DFT results

| compound | symmetry | case | theory | remark | result |
|---|---|---|---|---|---|
| amorphous In-Zn-O with In:Zn = 1:2 | - | Zn atom (neighbours O at 1.96, 2.01 and 2.06 Å; nearest metal Zn at 2.63 Å; 1.77 Å from the defect) with the most spin in its sphere at an O vacancy (charge +1; the missing O was bonded to 3 Zn; nearest metals Zn at 1.7 Å, Zn at 1.8 Å, Zn at 2.1 Å, Zn at 2.9 Å and Zn at 3.2 Å) | r2SCAN | not checked against measurements; a learned potential made the glass; it may ionize in a larger cell; the isotropic part lacks core polarization; this form is never the stable one in HSE06 | zinc-67 isotropic hyperfine constant 285 MHz; smallest-magnitude principal component of the zinc-67 hyperfine interaction 274 MHz; intermediate-magnitude principal value of the ⁶⁷Zn hyperfine tensor 278 MHz; ⁶⁷Zn HFC tensor principal value of greatest magnitude 304 MHz |
| amorphous In-Zn oxide (In:Zn = 2:1) | - | In atom (bonded to 5 O; 3.70 Å from the defect) at interstitial H (charge -1; as a hydroxyl; nearest metals Zn at 2.6 Å, In at 2.7 Å, In at 2.8 Å, Zn at 2.9 Å and In at 3.1 Å) | r2SCAN | such values missed their lab check, which had only other elements; a learned potential made the glass; it may ionize in a larger cell; metals trap two of the electrons, and in HSE06 such forms are almost never as stable as charge +1 | ¹¹⁵In NMR quadrupolar coupling parameter C_Q 233 MHz; quadrupole asymmetry parameter η 0.64 |
| wurtzite AlN with 16.7% La on the cation sublattice | - | fully relaxed, single Al₄₀La₈N₄₈ SQS | r2SCAN | - | static k value perpendicular to the c-axis at fixed strain 11.23; static dielectric tensor component ε33 at fixed strain 13.20 |
| Li3Zn2Sn4 | P63/mmc | r2SCAN structure | PBEsol + Boltzmann transport with a constant mean free path | not checked against measurements | three-axis average of the transverse orbital MR at a field-mean free path product of 100 T nm 3.8 %; three-axis average of the transverse orbital MR at a field-mean free path product of 1000 T nm 65 %; longitudinal orbital magnetoresistance Δρ/ρ at Bℓ = 100 T nm, averaged over three axes 1.3 %; longitudinal orbital magnetoresistance Δρ/ρ at Bℓ = 1000 T nm, averaged over three axes 13 % |
| NiSi2 | Fm-3m | free-standing 3.11 nm thick (111) film, 30 atomic layers, both faces Si-terminated and cut 0.78 Å above the next Ni layer, 300 K, current along [10-1], by projection on atomic spheres | r2SCAN | - | proportion of the total ballistic conductance G_bal in atomic plane 1 from the top (a plane of silicon) 2.9 %; proportion of the total ballistic conductance G_bal in atomic plane 2 from the top (a plane of nickel) 6.8 %; proportion of the total ballistic conductance G_bal in atomic plane 3 from the top (a plane of silicon) 1.1 %; proportion of the total ballistic conductance G_bal in atomic plane 4 from the top (a plane of silicon) 1.5 %; proportion of the total ballistic conductance G_bal in atomic plane 5 from the top (a plane of nickel) 5.5 %; proportion of the total ballistic conductance G_bal in atomic plane 6 from the top (a plane of silicon) 1.7 % |
| Mg-doped layered hexagonal ZnO (16.7% of cation sites, layers held flat) | - | lattice-matched in plane to wurtzite (0001), biaxially strained by +1%, one SQS supercell (Zn₄₀Mg₈O₄₈) | r2SCAN+rVV10 | - | effective coordination number of Zn 3.4; d_mean(Zn), bond length 1.905 angstrom; effective coordination number of Mg 4.1; d_mean(Mg), bond length 1.941 angstrom; effective coordination number of O 3.5; d_mean(O), bond length 1.911 angstrom |
| gas-phase protolysis Rh(Me-amd)(CO)2 + HCOOH → Rh(HCOO)(CO)2 + HMe-amd | - | HMe-amd: N,N'-dimethylacetamidine, Me-amd: N,N'-dimethylacetamidinate | PBE0-D3(BJ)//ωB97X-D3(BJ) | the same calculation in ωB97M-V missed its lab check on transition metals' reaction enthalpies | ΔH_rxn at 298 K 19.8 kJ/mol |
| amorphous In-Ga-O with In:Ga = 1:5 | - | Ga atom (bonded to 4 O; 2.72 Å from the defect) at interstitial H (charge -1; as a hydroxyl; nearest metals Ga at 2.5 Å, In at 2.6 Å, Ga at 2.7 Å, Ga at 3.0 Å and Ga at 3.1 Å) | HSE06 on r2SCAN geometries | such values missed their lab check; a learned potential made the glass; metals trap two of the electrons, and in HSE06 such forms are almost never as stable as charge +1 | C_Q(⁷¹Ga) 12.4 MHz |